Computed values

Li2MoO4 [I-42d]; r2SCAN meta-GGA; B_0: 52 GPa
WO3 [P-3m1]; r2SCAN meta-GGA; B_0: 130 GPa; vs expt.: WO3 (P21/c): bulk modulus 27 GPa